Computed values

orthorhombic TaNb$_{2}$N$_{3}$ (010) surface (space group #38), 4.4 Å thick by PET-OMat-S (machine-learned potential) => surface energy σ 2.6 J m⁻²
TiNbSi4 (space group F222), (110) surface, 4.1 Å film by PBE (remark: doubtful: it includes the strain energy of another functional's geometry) => surface energy σ 2.0 J m⁻²
tetragonal LiInO$_{2}$ (100) surface, 4.3 Å thick by PBEsol => surface energy σ 0.8 J m⁻²
monoclinic B$_{2}$NAs (010) surface (space group #8), 5.6 Å thick by PBE => surface energy σ -0.2 J m⁻²
Sr2HfTiO6 (space group I4/m), (100) surface, 11.3 Å film by PBE => surface energy σ 1.0 J m⁻²
tetragonal MoGeSi (110) surface (space group #107), 9.2 Å thick by LDA (remark: doubtful: it includes the strain energy of another functional's geometry) => surface energy σ 2.3 J m⁻²
Heusler Ni$_{2}$MnIn (110) surface, 4.3 Å thick by PBEsol (remark: doubtful: it includes the strain energy of another functional's geometry) => surface energy σ 1.9 J m⁻²
WZ GaAs (10$\bar{1}$0) surface, 13.7 Å thick by Tersoff (force field) => surface energy σ 0.8 J m⁻²; vs lab value: GaAs (F-43m): surface energy = 0.76 J/m² (single crystal, (110) face, double cantilever beam)
tetragonal SnF$_{2}$ (001) surface (space group #92), 8.5 Å thick by PBE => surface energy σ 0.0 J m⁻²
tetragonal Mg$_{2}$CdZnO$_{4}$ (110) surface (space group #99), 6.6 Å thick by MACE-MPA-0 (machine-learned potential) => surface energy σ 0.6 J m⁻²
GaAlSb2 (space group R3m), (11-20) surface, 4.4 Å film by LDA => surface energy σ 0.6 J m⁻²
BeZn2S3 (space group P3m1), (11-20) surface, 3.7 Å film by LAK (remark: doubtful: it includes the strain energy of another functional's geometry) => surface energy σ 0.4 J m⁻²
ZrHfO4 (space group P21/m), (010) surface, 5.2 Å film by PBE (remark: doubtful: it includes the strain energy of another functional's geometry) => surface energy σ 1.6 J m⁻²
C14 ScMn$_{2}$ (10$\bar{1}$0) surface (space group #194), 12.6 Å thick by PBEsol (remark: doubtful) => surface energy σ 2.2 J m⁻²
orthorhombic NbMn (010) surface (space group #65), 13.4 Å thick by PET-OMat-S (machine-learned potential) => surface energy σ 1.8 J m⁻²
MnFeNi (space group I4mm), (100) surface, 6.1 Å film by PBEsol (remark: doubtful) => surface energy σ 3.0 J m⁻²
monoclinic BaNi$_{2}$As$_{2}$ (010) surface (space group #12), 8.4 Å thick by PET-OMat-S (machine-learned potential) => surface energy σ 0.5 J m⁻²
trigonal Al$_{3}$PAs$_{2}$ (11$\bar{2}$0) surface (space group #156), 7.9 Å thick by PET-OMAD-S (machine-learned potential) => surface energy σ 0.8 J m⁻²
rhombohedral Ti$_{4}$C$_{3}$N (11$\bar{2}$0) surface (space group #166), 7.6 Å thick by MACE-MPA-0 (machine-learned potential) => surface energy σ 3.3 J m⁻²
trigonal NiAgCu$_{2}$ (10$\bar{1}$0) surface (space group #164), 9.2 Å thick by MACE-MPA-0 (machine-learned potential) => surface energy σ 0.9 J m⁻²
tetragonal Bi$_{2}$O$_{2}$Se (101) surface (space group #139), 3.7 Å thick by PBEsol (remark: doubtful: it includes the strain energy of another functional's geometry) => surface energy σ 0.6 J m⁻²
orthorhombic Ti$_{2}$Pd$_{3}$ (001) surface (space group #63), 4.6 Å thick by EAM (force field) (remark: doubtful: the cell's symmetry or starting geometry may have kept it from a lower structure) => surface energy σ 1.5 J m⁻²
face-centered cubic Co (111) surface, 8.1 Å thick by LDA (remark: doubtful: it includes the strain energy of another functional's geometry) => surface energy σ 2.6 J m⁻²; vs lab value: Co (Fm-3m): mean surface energy = 1.95 J/m² (solid at melting point)
tetragonal SnS$_{2}$ (110) surface (space group #122), 12.2 Å thick by PBE (remark: doubtful: it includes the strain energy of another functional's geometry) => surface energy σ 0.5 J m⁻²